DFT results

B2 WMo (Pm3̄m); DFT (PBE); lattice constant a: 3.172 Å; density: 14.56 g/cm³; mean distance to the nearest neighbour: 2.747 Å
HfW₂N₃ (P2/m); optB88-vdW; density of states within about 0.4 eV of the Fermi level: 0.543 states/eV per atom
H₂TeO₃ (P1), 10 GPa; DFT (PBEsol); volume: 8.6 Å³/atom
TaAg (Cmmm); SCAN; density of states within about 0.2 eV of the Fermi level: 0.621 states/eV per atom; mean Fermi velocity: 6.010 10⁵ m/s